When scission of surface-bound Mo(CH2CHCH2)3(CH2CHCH) into surface-bound Mo(CH2CHCH2)3 and CH2CHCH on Mo(110) predosed with O to 9.1 atoms/nm² (1.75 nm² cell) is calculated with rev-vdW-DF2 (remark: this method missed its lab check on clean surfaces' barriers; the clean surface was searched harder than the layer; the clean surface's cell may differ in width; the clean surface's value is doubtful), the ΔE_a,app (covered − clean), with gas-phase reference states is 2.22 eV.
When (CH3)3CNH2* → CH3C(CH2)(CH3)NH2* + H* on Ru(0001) with 0.6 p-cymene molecules per nm² preadsorbed (1.59 nm² cell, cymene: p-cymene) is calculated with RPBE//rev-vdW-DF2 (remark: the clean surface's cell may differ in width), the ΔE_a,app (covered − clean), with gas-phase reference states is 0.24 eV.
We ran optB88-vdW//rev-vdW-DF2 on the elementary step RhCl(PF3)2* → Rh(PF3)2* + Cl* on O-covered Rh(211) with 7.9 preadsorbed O atoms per nm² (1.78 nm² cell) (remark: the same calculation in rev-vdW-DF2 missed its lab check on clean surfaces' barriers; the barrier may be far too high, as the path may not begin at the reactant's lowest pose; the saddle has no imaginary mode on a rigid slab; the layer rearranges into a higher form than its reference, and a lower one may exist; the clean surface's value is doubtful) and found that its ΔE_a,app (covered − clean), with gas-phase reference states is 2.06 eV.
We ran rev-vdW-DF2 on the reaction Ir(CH2CHCHCH2)(Cp)* → Ir(CH2CHCHCH2)* + (Cp)* on Ir(111) precovered with 7.4 O per nm² (1.61 nm² cell) (remark: this method missed its lab check on clean surfaces' barriers; DFT didn't follow the whole path; the clean surface's value is doubtful; it binds differently on the clean surface) and found that its ΔE_a,app (covered − clean), with gas-phase reference states is 0.43 eV.